Q: What does HSE06-D3(BJ) on r2SCAN+rVV10 geometries give for a bilayer of GaSe-type GaInS2 (S-Ga-In-S from the bottom) on GaSe in AbbA BaaB stacking (stacking notation starts at the bottom, capitals mark anions, common in-plane lattice imposed on the layers) (remark: not checked against measurements)?
A: The electrostatic potential step (vacuum above minus below) is -416.9 mV.

Q: What does optB86b-vdW give for a bilayer of H-MoSTe (Te-Mo-S from the bottom) on MoSe2 in AbA BcB stacking (sites lettered from the bottom, anions in capitals, strained to a common lattice) (remark: not checked against measurements)?
A: The electrostatic potential step (vacuum above minus below) is -1349.8 mV, the interlayer shear mode of rigid layers is 15.5 cm-1 and the interlayer breathing mode of rigid layers is 28.4 cm-1.

Task: estimate the rev-vdW-DF2 result for boron phosphide stacked AbA Ca on MoSSe whose S, Mo and Se planes run from the bottom up (stacking notation starts at the bottom, capitals mark anions, common in-plane lattice imposed on the layers) (remark: not checked against measurements).
Answer: electrostatic potential step (vacuum above minus below) 911.8 mV and interlayer breathing mode of rigid layers 51.2 cm-1

Q: What does HSE06-D3(BJ) on r2SCAN+rVV10 geometries give for a bilayer of MoSiGeN4 (N-Si-N-Mo-N-Ge-N from the bottom) on MoSi2N4 in AbBcBbA CaAbAaC stacking (stacking notation starts at the bottom, capitals mark anions, common in-plane lattice imposed on the layers) (remark: not checked against measurements)?
A: The electrostatic potential step (vacuum above minus below) is -726.4 mV.

Task: estimate the optB86b-vdW result for a bilayer of α-In2Se3-type Ga2Te3 (fourfold side down) on α-In2Se3-type Ga2Te3 (fourfold side up) in AcBbA BcCaB stacking (sites lettered from the bottom, anions in capitals) (remark: not checked against measurements; rough, as the gap is nearly or fully closed; a layer's own planes slip at some shifts, so it may keep its form only by symmetry).
Answer: electrostatic potential step (vacuum above minus below) -17.7 mV, interlayer shear mode of rigid layers 11.3 cm-1, interlayer breathing mode of rigid layers 18.9 cm-1 and mean electrostatic potential at the upper layer's atoms minus the lower's -22.0 mV

Task: estimate the rev-vdW-DF2 result for a parallel bilayer of CdI2-type ZnBr2 on GaSe in AbbA AbC stacking (stacking notation starts at the bottom, capitals mark anions, common in-plane lattice imposed on the layers) (remark: not checked against measurements).
Answer: electrostatic potential step (vacuum above minus below) 25.8 mV

Task: estimate the HSE06-D3(BJ) on r2SCAN+rVV10 geometries result for a bilayer of MoSiGeN4 (N-Si-N-Mo-N-Ge-N from the bottom) in AbBcBbA BcCaCcB stacking (site order: bottom to top, uppercase = anion) (remark: not checked against measurements).
Answer: electrostatic potential step (vacuum above minus below) -965.8 mV

Q: What does HSE06-D3(BJ) on r2SCAN+rVV10 geometries give for the AbbA BcA stacking configuration of the parallel MgBr2-on-GaSe bilayer (stacking notation starts at the bottom, capitals mark anions, common in-plane lattice imposed on the layers) (remark: not checked against measurements)?
A: The electrostatic potential step (vacuum above minus below) is 89.8 mV.

Task: estimate the HSE06-D3(BJ) on r2SCAN+rVV10 geometries result for a bilayer of GaSe-type Ga2SeTe (Te-Ga-Ga-Se from the bottom) on ZrSe2 midway between AbC AccA and AbC BaaB stacking (sites lettered from the bottom, anions in capitals, strained to a common lattice) (remark: not checked against measurements).
Answer: electrostatic potential step (vacuum above minus below) -262.6 mV

Q: What does rev-vdW-DF2 give for a bilayer of SnSSe (S-Sn-Se from the bottom) on PtSe2 in AbC CaB stacking (stacking notation starts at the bottom, capitals mark anions, common in-plane lattice imposed on the layers) (remark: not checked against measurements)?
A: The electrostatic potential step (vacuum above minus below) is 366.5 mV.

Q: What does rev-vdW-DF2 give for a bilayer of H-MoSeTe (Se-Mo-Te from the bottom) in AbA BaB stacking (site order: bottom to top, uppercase = anion) (remark: not checked against measurements)?
A: The electrostatic potential step (vacuum above minus below) is 1288.8 mV, the interlayer shear mode of rigid layers is 17.7 cm-1 and the interlayer breathing mode of rigid layers is 29.0 cm-1.

Task: estimate the HSE06-D3(BJ) on r2SCAN+rVV10 geometries result for a bilayer of GaSe-type Ga2SSe (Se-Ga-Ga-S from the bottom) on GaSe in AbbA CaaC stacking (stacking notation starts at the bottom, capitals mark anions, common in-plane lattice imposed on the layers) (remark: not checked against measurements).
Answer: electrostatic potential step (vacuum above minus below) -200.1 mV

Q: What does optB86b-vdW give for a PtSSe/PtS2 van der Waals bilayer in AbC CbA stacking, upper PtSSe layer with S facing PtS2, Se facing vacuum and Pt in between (stacking notation starts at the bottom, capitals mark anions, common in-plane lattice imposed on the layers) (remark: not checked against measurements)?
A: The electrostatic potential step (vacuum above minus below) is 704.9 mV.

Task: estimate the rev-vdW-DF2 result for a bilayer of ZrSSe (Se-Zr-S from the bottom) on GaSe in AbbA AbC stacking (stacking notation starts at the bottom, capitals mark anions, common in-plane lattice imposed on the layers) (remark: not checked against measurements).
Answer: electrostatic potential step (vacuum above minus below) -110.9 mV